DFT results

[MACE-MPA-0 (machine-learned potential)] FeCo2In4 (I4/mmm): elastic tensor component C44 = 57.59 GPa, Poisson's ratio from the Hill-averaged bulk and shear moduli = 0.297, isotropic aggregate V_P = 4.223 km s⁻¹, speed of sound (shear waves, polycrystal) = 2.271 km s⁻¹, θ_D from elastic constants = 290.9 K
[r2SCAN] Hf2Zr3VN6 (P-62m): electronic density of states near the Fermi level (within about 0.4 eV) = 0.274 states/eV per atom, spin polarisation near the Fermi level = -0.89 %, largest on-site spin moment = 1.348 μB
[r²SCAN+D4] Cd2Mg2S3Se (Pmm2) (remark: without LO-TO splitting): highest Γ-point phonon frequency = 376 1/cm
[r2SCAN] TaMn2 (I4/mmm): softest optical mode frequency at q = 0 (negative if unstable) = 132.1 1/cm
[PBEsol] BaSr3Mg2As4 (Cm), +1.5% axial strain in the [001] direction: volume = 29.2 Å³ per atom
[r2SCAN] InGa3AlN5 (R3m): softest optical mode frequency at q = 0 (negative if unstable) = 71.62 1/cm, mean κ_lat (T = 300 K) = 68.90 W m-1 K-1, κ_L (⊥ c, 300 K) = 86.75 W m-1 K-1, directionally averaged lattice thermal conductivity at 300 K without isotope scattering = 74.53 W m-1 K-1
[rVV10] CuC2N3 (Cmcm), ε_biax = -1% in the (001) plane: volume = 13.2 Å³ per atom
[LDA] MgZn3CdTe5 (P1): calculated band-gap energy = 1.25 eV